Computed values

1. Co(tmeda)Cl2 adsorbed on Si-terminated CoSi2(111) precovered with 2.7 N(CH3)2 per nm², 1.49 nm² cell, tmeda: tetramethylethylenediamine: rev-vdW-DF2 (remark: a bond is so stretched that an adsorbate may be little more than its pieces; includes a transfer of charge that depends on the cell, and is probably overstated) shortest bond from adsorbate Co to surface Si 2.42 Å, shortest bond from adsorbate Co to surface Co 2.58 Å, shortest bond from adsorbate Cl to surface Si 2.25 Å, C-N bond length within the adsorbate 1.48 Å, C-C bond length within the adsorbate 1.52 Å, Co-Cl bond length within the adsorbate 2.51 Å